With BLYP, we obtain for the point defect N_O in LiH₂OCl (space group Pmma) (1/8 substitution) a calculated largest gap near EF of 3.925 eV and a calculated HOMO-LUMO gap of 1.428 eV.
Measurements on undoped CaCl2 (Pnnm) find a band gap of 10.5 eV (single crystal, XPS and quantum yield). With r2SCANh, we obtain for the point defect Sc_Ca in α-PbO2-type CaCl₂ (1/8 substitution) (remark: doubtful: the cell isn't fully relaxed) a calculated largest gap near EF of 4.802 eV, a calculated HOMO-LUMO gap of 1.701 eV, a total spin magnetic moment of the cell of 1 μ_B and a maximum local spin moment of 0.767 μ_B.
When AlN (P63mc) is measured, the band gap is 6.2 eV (wurtzite, 298 K). Calculations on AlN with HSE06 yield a calculated largest gap near EF of 5.618 eV and a calculated HOMO-LUMO gap of 5.618 eV.
With evGW0@r2SCAN, we obtain for the neutral point defect V_Sc (site 1 of 2) in ordered Sc₀.₅Al₀.₅N (space group R3m) (32-site supercell) a calculated largest gap near EF of 1.435 eV and a calculated HOMO-LUMO gap of 1.194 eV.